formula; space group; case; theory; remark; result
trigonal Li2ThBr6; P-31m; -; rVV10; doubtful; mh* (harmonic average over directions) 1.079 mₑ
cubic La3CePt16In4; P-43m; -; r²SCAN; -; cell volume per atom 18.9 A^3/atom
CaMg4Ag2; P42/mnm; (001) surface, 9.1 Å film; r²SCAN; -; surface energy 0.85 J/m²
trigonal WMoSi2C4; P3m1; (11-20) surface plane, d_slab = 4.6 Å; GGA-PBEsol; -; EA 4.72 eV
tetragonal Ti2Pt2Pd; P4/mbm; -; MACE-MPA-0 (machine-learned potential); -; "shear modulus (VRH average) 47.57 GPa; E_VRH 130.2 GPa; stiffness matrix element C11 201.4 GPa; stiffness matrix element C12 163.6 GPa; stiffness matrix element C13 131.6 GPa; stiffness matrix element C33 231.8 GPa"
monoclinic K2PbSSe; P2_1/m; -; LDA; doubtful: it includes the strain energy of another functional's geometry; heat of formation -0.91 eV per atom
modified-fluorite ruthenium(IV) oxide; -; point defect Pd_Ru, site fraction 1/8; HSE; -; DOS within ~0.4 eV of EF 0.248 states/eV per atom
tetragonal ZrTi2TaGe2; P4mm; point defect Vac_Ti^0, periodic cell with 24 atoms; HSE; -; DOS within ~0.4 eV of EF 0.538 states/eV per atom
tetragonal V2CrCo; P4/mmm; point defect Co_Cr^0, 32-atom supercell, elemental reference states; r²SCAN; doubtful; formation enthalpy -0.34 eV
rhombohedral NbW3S8; R-3m; -; r2SCAN+D3(BJ); -; DOS within ~0.4 eV of EF 0.369 states/eV per atom
tetragonal Y2ScCu3; P4/mmm; (110) surface plane, d_slab = 9.5 Å; r²SCAN; -; "mean NN distance 2.718 Å; extent of the slab's atomic coordinates along the surface normal 7.485 Å; minimum nearest-neighbour distance 2.589 Å"
orthorhombic Ag2GeO3 (silver metagermanate); Cmc2_1; (100) surface plane, d_slab = 14.5 Å; MS-PBEl; -; IP 5.53 eV